## Ti2CoCu (010) surface [P21/m, monoclinic], 7.5 Å thick film
r²SCAN results
D(E) averaged from about 0.2 eV below to about 0.2 eV above EF: 0.920 states/eV per atom

## LaCu2 [P6/mmm, hexagonal]
GGA-PBEsol results
lattice parameter a: 4.261 Å
c-axis length: 3.768 Å
theoretical density: 7.455 g/cm^3
average nearest-neighbor distance: 2.673 Å
minimum interatomic distance: 2.460 Å
measured: a = 4.346, c = 3.807 Å (AlB2 type, X-ray powder diffraction)